Computed values

PBEsol run on CLiN (Pnma), +2.4% [001]/[010] shear strain finished: mean electron mass = 1.35 electron masses
r2SCAN+rVV10 run on Ca2Ni3Ga (R-3m) finished: calculated band gap = 0.00 eV
PBEsol run on Al4O12Ti2Zr (R-3), [11-20] axis strained uniaxially by +3% finished: volume = 9.9 Å³ per atom
HSE06 run on Li3NbS2Se2 (Cmm2), +1.6% biaxial strain in the (100) plane finished: calculated band gap = 3.43 eV
SevenNet-l3i5 (machine-learned potential) run on CoHf5Os4 (P4/mmm), under biaxial strain of +1.5% in the (001) plane finished: volume = 17.2 Å³ per atom
EAM (force field) run on TaCoAg (Cmcm), +1.6% uniaxial strain along [010] finished: energy relative to the unstrained cell = 1.195 meV/atom, uniaxial stress, positive in tension = 1.522 GPa
HSE06 run on Al2B2Os (P4/mbm) finished: calculated band gap = 0.00 eV
PBEsol+SOC run on TlCrF6 (R-3) finished: net moment = 0.37 μB per atom
PBEsol+SOC run on Co5Cu (Cmmm) finished: net moment = 1.37 μB per atom
PET-OMat-S (machine-learned potential) run on MnRh4CuGa2 (P4/mmm) finished: lowest optical phonon at the zone centre (negative if imaginary) = 85.35 cm⁻¹
r2SCAN run on O3Te (P6322) (remark: doubtful: two programs disagree under PBEsol) finished: extinction coefficient at 193 nm = 0.472
HSE06 run on BaLa2O5Pd (P4/mbm) finished: lattice constant a = 6.866 Å, lattice constant c = 5.925 Å, density = 7.153 g/cm³, mean distance to the nearest neighbour = 2.240 Å
HSE06 run on AuCdKS2 (P2/c), +1% strain along [100], no Poisson relaxation finished: mean electron mass = 0.41 electron masses
PET-OMAD-S (machine-learned potential) run on HfTiAsSb (P3m1), P3m1 order with 38% unlike pairs finished: bulk modulus = 112 GPa
PBEsol+DMFT run on CuF6Zr (I4/m) (remark: doubtful: the cells may differ in a second way, such as a distortion that only some of them made, so their differences needn't come from the stated change) finished: calculated band gap = 6.54 eV
PET-OMat-S (machine-learned potential) run on Ni9Si2Zn (P4/mmm) finished: elastic constant C44 = 121.9 GPa, Poisson's ratio (Hill average) = 0.310, longitudinal speed of sound in a polycrystal = 6.248 km/s, transverse speed of sound in a polycrystal = 3.281 km/s, elastic Debye temperature = 492.4 K